Simulation summary

## NaH$_2$AsO$_4$·H$_2$O (#11)
r2SCAN+rVV10 results
r.m.s. amplitude of vibration of sodium parallel to the a axis at 298 K: 0.150 Å
√⟨u_b²⟩ of Na at 298 K: 0.142 Å
r.m.s. amplitude of thermal vibration of Na along the c-axis at T = 298 K: 0.130 Å
r.m.s. amplitude of vibration of hydrogen parallel to the a axis at 298 K: 0.177 Å
√⟨u_b²⟩ of H at 298 K: 0.178 Å
r.m.s. amplitude of thermal vibration of H along the c-axis at T = 298 K: 0.168 Å

## MgRhRuTa (#216)
PBEsol with spin–orbit coupling results
temperature coefficient of resistivity at room temperature: 0.37 % per K
volume resistivity at 77 K: 2.1 μΩ·cm
resistivity of a 8 nm nanowire along the most favorable of the three axes at room temperature: 84 μΩ·cm
300 K current-weighted mean free path of conduction electrons: 47 nm
Drude relaxation time at room temperature: 100 fs
electron thermal conductivity k$_e$ at room temperature (WF law): 47 W/(m K)